Compound	Symmetry	System	Method	Remark	Result
interstitial H at the Σ11 (113)[1-10] symmetric tilt grain boundary in L12 Al3Sc	-	solute concentration per unit boundary area: 1.81 nm⁻²	r²SCAN + Landauer transport	this method missed its lab check on pure metals' clean boundaries; may not be converged	change in specific resistance relative to the clean grain boundary -0.41 fΩ m²; areal resistance 1.32 fΩ m²; electron reflection coefficient R (mean) 43.1 %; Landauer–Büttiker conductance per unit area 0.3256 ×10¹⁵ S/m²
second transition state for Si–O bond cleavage in the SiO2 cluster model Si(OSiH3)3-OH by H3PO4 and H3O⁺ in aqueous solution	-	3 further explicit waters, etchant at 1 mol/L, its parts already together, associative path; at this point: Si-O breaks	ωB97M-V/SMD//B3LYP-D4	-	WBI of the Si–O bond to the leaving group 0.20; intrinsic atomic orbital partial charge on the central silicon atom 1.90 e; IAO charge on the leaving O -0.73 e
silicon carbide	P63mc	Se substituting for Si at the (0001) single Shockley-type stacking fault, (3,1) in Zhdanov notation,, 4H polytype, Zhdanov notation read towards the Si face, charge state 0	HSE06 on r²SCAN geometries (VASP)	not checked against measurements; a lower structure may be missing	ΔE_seg = E(site nearest fault plane) − E(bulk cubic site) 0.105 eV; segregation energy E_seg from the bulk cubic (k) site to the most favourable site near the fault (negative for binding) -0.061 eV
β-Si3N4(0001) surface with 6.0 NH2 and 6.0 NH groups per nm²	-	etch step (*N)2(*NH)Si(NH2) + HF(g) + NH3(g) → (*N)2SiF(NH2)···*NH2 + NH3(g) (HF adding across the Si-N back bond (to *NH), with NH3 as the proton's relay), 1.50 nm² surface cell	transition-state theory on rev-vdW-DF2//r²SCAN+rVV10	r2SCAN+rVV10 missed its lab check on barriers; a lower path may exist	log10(k/s⁻¹) from the adsorbed state at 25 °C -12.6; log10(k/s⁻¹) from the adsorbed state at 250 °C -2.3; log10(k/s⁻¹) from the adsorbed state at 600 °C 3.1
boron nitride	F-43m	arsenic-for-boron substitution (As_B), q = +2	HSE06 (partly with r²SCAN force constants) + T-matrix	not checked against measurements; the defect's scattering is probably a little low; a weak resonance can come from the cell's size; from a small supercell, whose images affect the defect strongly	ν_res for phonon scattering 8.0 THz
Al adatom overlayer on Rh(211)	-	surface cell area 1.07 nm²	optB88-vdW//rev-vdW-DF2	not checked against measurements; lies above a mixture of thinner and denser layers in rev-vdW-DF2	average formation energy per adsorbate with respect to solid Al, 9.4 adsorbates/nm² -1.74 eV; average formation energy per adsorbate with respect to solid Al, 12.2 adsorbates/nm² -1.54 eV; average formation energy per adsorbate with respect to solid Al, 13.1 adsorbates/nm² -1.42 eV
CaTiO3 in the perovskite structure with 2 La and 2 Ga substituting for Ca and Ti, respectively, per 8 f.u.	-	one quasi-random supercell, stress: none, space group: Pm, pseudocubic axes: a ≤ b ≤ c	GGA-PBEsol	the same calculation in r2SCAN+rVV10 missed its lab check; the perovskite cell's tilts and polarity may come from its cation order; the cell is polar, so this may be a frozen ferroelectric's response	polar soft-mode frequency ω_SM along a 45 cm^-1; soft-mode frequency along the b axis 53 cm^-1; soft-mode frequency along the c axis 53 cm^-1; soft-mode fraction of the ionic dielectric constant along a 0.74; Δε_soft/ε_ion along b 0.89; soft-mode share of the c-axis lattice permittivity 0.18
bare TiN(100) surface	-	tetrakis(dimethylamido)hafnium adsorbed on a full inhibitor layer of bis(dimethylamino)dimethylsilane (bound by SiMe2(NMe2)2 → SiC4H12N* + C2H6N*; 1.1 per nm²), less one molecule per cell,, 1.78 nm² supercell	r²SCAN+rVV10	-	closest approach of the molecule's N to any surface Ti atom 2.29 Å; closest approach of the molecule's Hf to any surface N atom 2.29 Å; height of the precursor Hf atom above the topmost heavy atom of the undisturbed layer -0.5 Å; Bader charge of the adsorbate -0.21 e
amorphous HfO2 with 6.7 OH per nm²	-	reaction O-H* + Hf(MeCp)2Me2 → O-Hf(MeCp)2Me* + CH4 (Hf(MeCp)2Me2 = dimethylbis(methylcyclopentadienyl)hafnium) at a full inhibitor layer of bis(dimethylamino)dimethylsilane (bound by SiMe2(NMe2)2 + H* → SiC4H12N* + C2H7N; 1.7 per nm²), 1.19 nm² cell, gas at 10 Pa	transition-state theory on r²SCAN+rVV10	not checked against measurements; crowded by its periodic images; one patch of a glass that a learned potential made; with estimated vibrations	Arrhenius activation energy E_a with the adsorbed state as initial state, T = 250 °C 1.62 eV; log10 of the first-order pre-exponential factor for reaction of the adsorbed species in s⁻¹ at 250 °C 11.3; decadic logarithm of the rate coefficient in s⁻¹ for reaction out of the adsorbed state at 250 °C -4.3
antipolar orthorhombic (Pbca) Hf0.5Zr0.5O2 with Sc on 6.25% of the cation sites and compensating vacancies on 1.56% of the O sites	-	clamped to the polar phase's (001) plane at +3% biaxial strain, in its own lowest orientation, one quasi-random Hf15Zr15Sc2O63 cell	HSE06 on r²SCAN+rVV10 geometries	not checked against measurements	energy difference from the polar Pca2_1 film, E − E_film(Pca2_1) -14.9 meV per formula unit
Mo(NH3)(OH)/β-Mo2N(001) (mixed Mo/N termination)	-	-	rev-vdW-DF2	this method missed its lab check	ΔE_form (ref. Mo(s), NH3(g), H2O(g), H2(g)) -0.87 eV
gas-phase reaction ReF6 + H2O → ReF5(OH) + HF	-	-	r²SCAN-D4//PBE0-D3(BJ)	not checked against measurements; spin-orbit coupling is treated only roughly; the barrier from the reactants' complex may be much higher	single-step enthalpy of the transition state relative to separated reactants at 298 K 56.3 kJ/mol
polar orthorhombic (Pca21) HfO2 with Ca on 6.25% of the cation sites and Mo on 6.25% of the cation sites	-	fully relaxed, one Hf28Ca2Mo2O64 special quasirandom structure (SQS), single-domain, x_1 along the long axis and x_3 along P, with P referenced to fluorite	r²SCAN	not checked against measurements	piezoelectric coefficient e33 -1.56 C m⁻²; piezoelectric coefficient e31 -2.71 C m⁻²; piezoelectric coefficient e32 -1.81 C m⁻²; piezoelectric coefficient e15 -0.38 C m⁻²; piezoelectric coefficient e24 0.69 C m⁻²
c-C5H5(a) + O(a) → c-[CCHCHCHCH](a) + OH(a) on Co(0001)	-	-	harmonic transition-state theory on RPBE//rev-vdW-DF2	-	log10 of the forward reaction rate per site in s⁻¹ at unit coverages and 200 °C -0.8; log10 of the forward reaction rate per site in s⁻¹ at unit coverages and 300 °C 1.6; log10 of the forward reaction rate per site in s⁻¹ at unit coverages and 400 °C 3.3; common logarithm of the rate constant of the back reaction in s⁻¹ per site, at 300 °C and unit coverages 9.2
Sn-doped GaAs (F-43m, 8.1×10²⁰ cm⁻³, 3.7% of Ga sites substituted)	-	periodically doped with neutral impurities, r2SCAN cell parameters from before doping, excluding SOC	r²SCAN	not checked against measurements	band velocity renormalization v/v_undoped at the Fermi surface (corrected for Brillouin-zone folding) 0.98; unfolded-band spectral weight at k_F 91 %; contribution of tin orbitals to the band on the Fermi surface (FS) 8.3 %; projected weight of the undoped band on the atom to be replaced, at the Fermi surface 2.3 %
Sr-doped polar orthorhombic ZrO2 (Pca2₁) with Sr on 3.12% of cation sites and charge-compensating vacancies on 1.56% of O sites	-	film orientation (111), biaxial strain -2%, alloy model: one Zr31SrO63 SQS, domain state: single, tensor axes: 1 = long axis, 3 = P direction from the fluorite reference	GGA-PBEsol	not checked against measurements	effective thin-film piezoelectric coefficient d33,f (substrate-clamped, along the surface normal) -4.75 pm/V
freestanding ZrO2 membrane with (100) faces and 6 cation layers, derived from the antipolar orthorhombic Pbca polymorph	-	hkl for a 10.1 × 5.3 × 5.1 Å cell, ε_biax = +1.5%, bare	PBEsol on r²SCAN+rVV10 geometries	not checked against measurements	surface energy (mean of both faces, relative to the equally strained crystal) 1.63 J/m2; energy relative to the unstrained bulk monoclinic (P21/c) phase 533.2 meV per cation; bulk energy difference ΔE (equally strained parent crystal minus unstrained monoclinic P21/c) 65.3 meV per cation; magnitude of the vacuum potential step across the slab 0.00 eV
hydroxylated (101) face of α-cristobalite (SiO2) bearing 4.9 Q³ silanols per nm²	-	etch step (*O)Si(OH)3 + HF(g) → *OH + SiF(OH)3(g) (HF breaking the last Si-O back bond; once the site has reacted with 2 H2O), 1.63 nm² surface cell	RPBE//r²SCAN+rVV10	not checked against measurements	reactant adsorption energy (negative if bound) -0.45 eV; overall reaction energy (isolated reactants to isolated products) -0.56 eV; net energy change from separated reactants to separated products at the best site located -0.59 eV; final-state energy relative to the separated reactants (products still adsorbed) -0.87 eV; desorption energy of the gas-phase product 0.31 eV
non-crystalline In–Ga–Zn oxide with [In]:[Ga]:[Zn] = 1:4:1	-	O atom (bonded to 1 In and 2 Ga; 2.75 Å from the defect) at an O vacancy (charge +2; the missing O was bonded to 1 In and 2 Ga; nearest metals Ga at 2.1 Å, Ga at 2.3 Å, Ga at 2.5 Å, In at 2.9 Å and Ga at 2.9 Å)	HSE06 on r²SCAN geometries	such values missed their lab check; a learned potential made the glass	¹⁷O quadrupole coupling constant (C_Q) 6.42 MHz
one Sc atom on a free-standing 1H-WS2 monolayer with an S tetravacancy, two adjacent sites vacant in both the top and bottom faces	-	adatom at its adsorption site, supercell with 77 sheet atoms	r²SCAN+rVV10	-	highest occupied level relative to vacuum on the atom side -4.82 eV; E_LUMO − E_vac (atom side) -4.42 eV
layered hexagonal Al0.75Sc0.25N doped with 16.7 cat% Y, held flat	-	ε_xx = ε_yy = +3% referred to the wurtzite phase's (0001) plane, one SQS realization, Al28Sc12Y8N48	DFT-LDA	the same calculation in HSE06 missed its lab check	calculated band gap (counting any defect levels) 1.22 eV
bare NiAl(110) surface	-	I atom (bonded to 2 Ni and Al of the surface; one of 3 alike) of reacted SiI4 (split into Si (on Al and Ni) and 4 × I (on Al and Ni)), surface coverage 1.08 nm⁻²	r²SCAN ΔSCF on r²SCAN+rVV10 geometries	not checked against measurements; other products may be lower	BE(I 3d5/2) + Φ(adsorbate-free surface) − BE(I 3d5/2, I bonded to Si in SiI4 gas) -1.77 eV; ΔBE_initial(I 3d5/2) vs. I bonded to Si in SiI4(g), with Φ of the adsorbate-free surface added 0.88 eV; final-state term of ΔBE(I 3d5/2) vs. I bonded to Si in gas-phase SiI4, after adding the work function Φ of the adsorbate-free surface -2.65 eV
amorphous MgSiO3	-	reaction Mg-O + HF → Mg-F + H-O of one molecule with one Mg-O bond, at one 1.86 Å bond picked for a low transition state, with the attacked Mg bonded to 5 O, and the leaving O to 1 Si and 1 Mg at an angle of 148° to the bond	r²SCAN+rVV10	a learned potential made the glass	calculated HOMO–LUMO gap at Γ of the initial molecule-free cell 4.46 eV
gaseous Zn2(C8H18NO)2(Et)2 in the saturated vapor over solid Zn2(C8H18NO)2(Et)2 (C8H18NO has SMILES CC(CC(C)(C)[O-])N(C)C)	-	molecular crystal in the P-1 structure, primitive cell of 1 formula unit	r²SCAN-D4//rev-vdW-DF2	the same calculation in rev-vdW-DF2 missed its lab check on differences between like compounds; melting and decomposition are ignored; this method overstates metal-organics' vapor pressures, on average over tenfold	mole fraction at the temperature giving a vapor pressure of 1 Torr 1